Calculated properties

According to r²SCAN, Si at the Σ11 (113)[1-10] symmetric tilt grain boundary in fcc Ir (substituting for Ir, 8.16 solute atoms per nm²) (remark: the solute changed the boundary's structure) has a shortest Si-Ir distance of 2.46 Å, a shortest Si-Si distance of 2.72 Å, a Bader charge of the Si solute of 1.31 e and an expansion normal to the boundary, relative to the clean one of -0.22 Å.